First-principles data

Ga2NSb (P-4m2) / PET-OMat-S (machine-learned potential) / volume 19.2 Å³ per atom